Simulation summary

formula & space group & functional & result \\
\hline
PtCo$_{2}$Mg$_{4}$O$_{8}$ & I4/mmm, no. 139 & r2SCAN+U & magnetic moment 0.00 μ_B/atom \\
BaIr2GeAs & I4mm & r²SCAN & volume per atom 21.7 Å^3/atom \\
MoZrBa$_{2}$O$_{6}$ & P4$_{2}$/mmc, no. 131 & r2SCAN+U & maximal altermagnetic spin-splitting energy 0.21 eV; mean altermagnetic band splitting 0.048 eV; energy by which the lowest altermagnetic ordering is favored over its best non-AM competitor 8.9 meV per magnetic atom \\
CdBe$_{2}$As$_{2}$ & P$\bar{3}$m1, no. 164 & HSE & ΔE$_{f}$ -0.12 eV per atom \\